Simulation summary

At the r2SCAN+rVV10 level, an inhibitor layer of trichloro(propyl)silane (bound by Si(nPr)Cl3 + H* → SiC3H7Cl2* + HCl) on amorphous SiO2 surface with an OH density of 4.1 nm⁻² (1.45 nm² periodic slab, molecular surface concentration 0.7 nm⁻²) (remark: one patch of a glass that a learned potential made; the slab has a lower form; this layer may not form) shows a θ_vdW of 0.26, a diameter of the largest opening between the molecules of 8.8 Å and a mean thickness of the molecular layer, from the surface to each molecule's top atom of 3.3 Å.